DFT results

GFN1-xTB (tight binding) predicts that Mo3S5Te (P3m1) (remark: doubtful: it relaxed to a cell whose proportions differ from the given one's by over 8%) has a cell volume per atom of 17.8 Å^3/atom.

OFR2 gives PtS5SeSn2 (Cm) a me* of 0.59 m0.

HSE06 gives AlFeNiTi (F-43m) (remark: doubtful: it includes the strain energy of another functional's geometry) an E_form of -0.42 eV per atom.

BEEF-vdW gives InO2Rb (R-3m) (+1.5% strain applied along the [0001] axis) a calculated energy band gap of 2.00 eV.

r²SCAN gives CNNb3Ta (Cm) a ρ of 9.704 g/cc, a mean nearest-neighbour (NN) spacing of 2.166 Å, a unit cell dimension a of 10.07 Å, a unit-cell edge length b of 3.099 Å, a c-axis length of 5.376 Å and an interaxial angle β in the conventional cell of 97.83 °.

LDA gives SnGe (C2/m) (at 2 GPa) a cell volume per atom of 26.3 Å^3/atom.

r²SCAN gives ordered Cs2Se0.5S2.5 (Cm) (constrained to the Fr4SeS5 lattice) (remark: without LO-TO splitting) a highest optical phonon frequency at Γ of 459 cm⁻¹.

SCAN predicts that Ag2ScY (Fm-3m) has a cell volume per atom of 21.5 Å^3/atom.

r²SCAN predicts that K3SbSe3 (R3m) (remark: doubtful) has a me* of 0.69 m0.

HISS predicts that N2SeZr2 (P63/mmc) ((0001) in-plane biaxial strain of +0.5%) has a lowest optical-branch frequency at the BZ center (negative for an imaginary mode) of 73.43 cm⁻¹.

r²SCAN gives C5Si3TiW (P3m1) an E_form of -0.04 eV per atom.

WC predicts that CsRbZnS (F-43m) has an E_form of -0.54 eV per atom.

r2SCAN+rVV10 predicts that Hf3P4Sc (P3m1) has a density of states within about 0.2 eV of the Fermi energy of 0.305 states/eV per atom.

PBEsol gives Sr2Ni2Ru2Si3Ge (C2) (+1.5% biaxial strain in the (001) plane, other dimensions held) (remark: without LO-TO splitting) a highest optical phonon frequency at Γ of 402 cm⁻¹.

HSE06 gives Ag4SnBi (P4/mmm) an E_form of 0.06 eV per atom.

PBEsol predicts that C3Cd2N6Zn (C2/m) has an E_form of 0.04 eV per atom.